Simulation summary

compound, symmetry, system, functional, elastic strain energy [meV/atom], half-trace of the in-plane stress tensor (compression negative) [GPa]
Mg4TeO7, "F-43m, no. 216", -3.6% equibiaxial strain in (001), DFT (PBEsol), 11.58, -4.163
MnP-type VAs, -, +3% equibiaxial strain in (010), MACE-MPA-0 (machine-learned potential), 20.77, 6.827